DFT results

Compound & Space group & Functional & net spin moment [μB per atom] \\
\hline
Na6CdCl8 & Fm-3m & r2SCAN+rVV10 & 0.00 \\
Lu2Hf2O7 & C2/m & r2SCAN & 0.00 \\
silver rhodium sulfide AgRhS₂ & R3m & r2SCAN+D4 & 0.00 \\
monoclinic trinickel bis(arsenate) & - & r2SCAN+U & 0.00 \\
Au₂TlBi₂ intermetallic & C2/m & r2SCAN+rVV10 & 0.00 \\
lanthanum palladium arsenide LaPd₂As₂ & I4/mmm & r2SCAN & 0.00 \\
CaZr3N4 & Pm-3m & r2SCAN & 0.00 \\
LaZn₃In intermetallic & I4mm & r2SCAN+rVV10 & 0.00 \\